Simulation summary

- ordered ScIn0.5Al0.5O3 (R3), -1% biaxial strain in the (0001) plane: r²SCAN E(ε) − E(0) 3.010 meV atom⁻¹, mean biaxial stress (tension positive) -4.203 GPa
- ordered NbMo0.5W0.5S4, 2D sheet, -1% biaxial strain in its plane: DFT-LDA electron affinity 6.11 eV